First-principles data

Within r²SCAN, Co1 Mo1 Zn2 in P4mm is found to have an average volume per atom of 13.3 Å³/atom. Within r²SCAN, BaPtO3 in P63cm is found to have a V_zz(Ba) of 7.42 ×10²¹ V/m², a η_Q(Ba) of 0.02, a magnitude of C_Q(Ba) of 42.3 MHz and a highest-frequency Ba NQR line of 21.2 MHz. Within r²SCAN, Al3 C3 Nb4 Ti2 in C2/c is found to have a Ti 3d PDOS at E_F (states/eV/Ti atom) of 0.57, a Nb 4d PDOS at E_F (states/eV/Nb atom) of 0.54, an Al 3p PDOS at E_F (states/eV/Al atom) of 0.13 and a C 2p PDOS at E_F (states/eV/C atom) of 0.063. C24H26N2O18 in P-1 was studied in r²SCAN+rVV10, where its calculated smallest direct band-gap energy E_g,dir equals 3.17 eV. Within r²SCAN+rVV10, Ac1 K2 Pu1 Se4 in P2/m is found to have a distance between the nearest plutonium and selenium atoms of 2.96 Å, a distance between the nearest actinium and selenium atoms of 3.09 Å and a distance between the nearest potassium and selenium atoms of 3.28 Å. S1 Zn1 in P3m1 was studied in r²SCAN shifted to the HSE06 gap, where its direct-transition absorption onset at α = 1 × 10⁴ cm⁻¹ equals 3.41 eV, its calculated E_onset − E_g equals 0.03 eV, its direct-transition absorption onset at α = 10 × 10⁴ cm⁻¹ equals 4.60 eV, its direct absorption coefficient at 589 nm equals 0.00 per μm and its η_max of an ideal 0.5 μm thick solar cell (direct transitions only) equals 1.6 %. As1 C2 Ge1 Ta4 in P-6m2 was studied in r²SCAN, where its spectral reflectance R(λ) at 450 nm equals 49 %, its spectral reflectance R(λ) at 550 nm equals 52 %, its spectral reflectance R(λ) at 633 nm equals 60 % and its spectral reflectance R(λ) at 650 nm equals 60 %. Within r²SCAN+rVV10, C8H10N6O5 in P21 is found to have a mean Bader charge on carbon atoms of 0.68 e, a mean Bader charge on hydrogen atoms of 0.25 e, a mean Bader charge on oxygen atoms of -0.66 e and a mean Bader charge on nitrogen atoms of -0.77 e. Ag2 In2 La1 in I4/mmm was studied in r²SCAN, where its ρλ product along the least favorable axis equals 15.5 ×10⁻¹⁶ Ω m². Within r²SCAN, Ni2 Rh3 W1 in Cmmm is found to have an ε_2 at 0.5 eV excluding the intraband (Drude) term of 80, an ε_2 at 0.75 eV excluding the intraband (Drude) term of 74, an ε_2 at 1 eV excluding the intraband (Drude) term of 63, an ε_2 at 1.25 eV excluding the intraband (Drude) term of 55, an ε_2 at 1.5 eV excluding the intraband (Drude) term of 52 and an ε_2 at 2 eV excluding the intraband (Drude) term of 39. Within r²SCAN+rVV10 shifted to the HSE06 gap, Fe1 Na1 S2 in C2/m is found to have a static index of refraction (electronic only) of 2.36, a clamped-ion dielectric permittivity ε(∞) of 5.58, an optical constant n at 589 nm of 2.63, a long-wavelength Δn of 0.332, a birefringence at a wavelength of 589 nm of 0.445 and a direct-transition absorption onset at α = 1 × 10⁴ cm⁻¹ of 2.66 eV. Within HSE, Co1 In1 Sn2 Te1 in P4/mmm is found to have a calculated VBM–CBM gap of 0.00 eV. Gd2 S3 in Pnma was studied in r²SCAN, where its CBM effective mass equals 0.44 m_e. Within r²SCAN+rVV10 shifted to the HSE06 gap, Ho1 Rb4 Se8 Tm3 in R-3m (remark: 4f levels left out) is found to have a calculated E_onset − E_g of 0.83 eV, a direct-transition absorption onset at α = 10 × 10⁴ cm⁻¹ of 3.64 eV, a direct absorption coefficient at 589 nm of 0.00 per μm and a η_max of an ideal 0.5 μm thick solar cell (direct transitions only) of 0.8 %. Ta1 Zn4 Zr5 in P4/mmm was studied in r²SCAN, where its distance between the nearest zirconium and zinc atoms equals 2.88 Å and its distance between the nearest zirconium and tantalum atoms equals 2.98 Å. C15H12N2OS in P-1 was studied in r²SCAN+rVV10, where its energy offset between the first and second valence bands equals 0.00 eV. Within r²SCAN+rVV10, Br2 Cl1 U1 in Cmcm is found to have an average volume per atom of 28.9 Å³/atom. Fe1 Hf2 Sb1 in P21/m was studied in r²SCAN, where its plasma frequency ω_p equals 2.19 eV, its √⟨v_F²⟩ equals 2.68 ×10⁵ m/s, its product of resistivity and mean free path equals 30.1 ×10⁻¹⁶ Ω m², its min. plasma freq. equals 1.56 eV, its largest principal plasma frequency equals 2.75 eV and its resistivity × MFP along the best axis equals 19.8 ×10⁻¹⁶ Ω m². Mn1 O7 Sc3 in P21 was studied in r²SCAN+U, where its m*_DOS (electrons) equals 20 m_e, its effective density of states at the conduction band edge at 300 K equals 2.2e+21 per cm³, its energy separation to the next conduction band of the same spin equals 0.00 eV, its effective mass of holes equals 3.5 m_e, its m_dh* equals 5.1 m_e and its effective density of states in the valence band at 300 K equals 2.9e+20 per cm³. Fe1 Li1 O6 Pu1 in P42nm was studied in r²SCAN, where its distance between the nearest iron and oxygen atoms equals 1.75 Å, its distance between the nearest plutonium and oxygen atoms equals 1.89 Å and its distance between the nearest lithium and oxygen atoms equals 1.97 Å. Mn1 Zr5 in Cmmm was studied in r²SCAN, where its Zr 4d PDOS at E_F (states/eV/Zr atom) equals 0.54 and its Mn 3d PDOS at E_F (states/eV/Mn atom) equals 0.36. Cs1 Pb1 in I41/acd was studied in r²SCAN, where its energy above the convex hull equals 0.0 meV atom⁻¹, its cohesive energy equals 2.16 eV per atom, its mass density equals 5.76 g/cc and its E_form (SOC) equals -0.431 eV per atom. rippite (KNbSi2O7) was studied in r²SCAN, where its m_n* parallel to the (001) plane equals 1.1 m_e and its electron m* (∥ c) equals 35 m_e. chalcopyrite AgInSe2 was studied in r²SCAN+rVV10, where its m*_DOS (electrons) equals 0.066 m_e, its effective density of states at the conduction band edge at 300 K equals 4.2e+17 per cm³, its splitting between the lowest and second-lowest conduction bands equals 2.24 eV, its effective mass of holes equals 0.51 m_e, its m_dh* equals 0.61 m_e and its effective density of states in the valence band at 300 K equals 1.2e+19 per cm³.